First-principles data

Calculations on Hf4O (space group Fdd2) with PBEsol yield an elastic Debye temperature θD of 303.0 K.

Calculations on Ba4Au3 (space group P-1) with PBEsol (remark: doubtful: it relaxed to a cell whose proportions differ from the given one's by over 8%) yield an elastic Debye temperature θD of 109.7 K.